DFT results

[rVV10] Ti2Sn3SSe9 (P1), Br substituting for Se (site 6 of 9), 1 in 18: ΔE_sub = -1.2 eV
[rev-vdW-DF2] Y4Ag (I4/m), Pb_Ag center, 1/5 substitution (remark: doubtful: it includes the strain energy of another functional's geometry): ΔE_sub = -0.3 eV
[PET-OMAD-S (machine-learned potential)] Mg4Zn3 (P6/mmm), Cd substituting for Mg (14-fold site), 1 in 24: ΔE_sub = -0.1 eV
[MACE-MPA-0 (machine-learned potential)] LaIn2BiSe4 (P2/m), S substituting for Se (next to 2 Bi, 3 In and 1 La), 1 in 16: ΔE_sub = 0.0 eV
[r²SCAN] TiWMn4 (F-43m), Mg_Ti center, 1/4 substitution: ΔE_sub = 1.5 eV
[r²SCAN] Ti3AlC (Pm-3m), Ge substituting for Ti, 1 in 24: ΔE_sub = 3.1 eV
[N12] Yb3Cu4Si4 (C2/m), Al_Si center (6-fold site), 1/12 substitution: ΔE_sub = 0.7 eV
[r2SCAN+rVV10] Rh3NiAl4 (P4/mmm), Ir substituting for Rh (14-fold site), 1 in 12: ΔE_sub = 0.2 eV
[HSE] Ca6YSe8 (I4/mmm), Ta substituting for Ca, 1 in 12: ΔE_sub = 1.5 eV
[r2SCAN+rVV10] Heusler NbRu2Al, W_Nb center, 1/8 substitution: ΔE_sub = 1.3 eV
[r²SCAN] Pt7Sn (Fm-3m), Ir substituting for Pt (next to 12 Pt), 1 in 28: ΔE_sub = 0.4 eV
[GGA-PBEsol] Ag5Cu3 (Pmm2), Li_Cu center (site 2 of 2), 1/12 substitution: ΔE_sub = -0.6 eV
[r2SCAN+rVV10] chalcopyrite CdSiAs2, Pd_Si center, 1/8 substitution: ΔE_sub = 1.7 eV
[PET-MAD-S 1.6 (machine-learned potential)] Rh7Pd (Fm-3m), In_Pd center, 1/4 substitution: ΔE_sub = -0.8 eV
[r2SCAN+rVV10] alpha-SnO (P4/nmm), Ag_Sn center, 1/16 substitution: ΔE_sub = 1.8 eV
[r²SCAN] La2Rh4AgSn3 (C222), As_Sn center (8-fold site), 1/9 substitution: ΔE_sub = -0.4 eV
[r²SCAN] La3Al4Ge2 (C2/m), Bi_Ge center, 1/6 substitution: ΔE_sub = 0.9 eV
[LDA] CuBC4N4 (P-43m), Mn_Cu center, 1/4 substitution (remark: doubtful: it includes the strain energy of another functional's geometry): ΔE_sub = 0.5 eV
[HSE] RbBaBr3 (Pmmn), Cs_Rb center, 1/6 substitution: ΔE_sub = -0.1 eV
[HSE] rock-salt InP (Fm-3m), Sb_P center, 1/16 substitution: ΔE_sub = 0.5 eV
[HSE] Ni6SnSe2 (Cm), In substituting for Sn, 1 in 4: ΔE_sub = 0.3 eV
[LDA] AgGaTe2 (I-42d), In substituting for Ag, 1 in 8 (remark: doubtful: it includes the strain energy of another functional's geometry): ΔE_sub = 0.9 eV
[HSE] Sr2Ag5Al3 (C222), Li_Ag center (site 4 of 4), 1/15 substitution: ΔE_sub = 0.1 eV
[PET-OMat-S (machine-learned potential)] UCu2As2 (P-3m1), P substituting for As, 1 in 18: ΔE_sub = -0.5 eV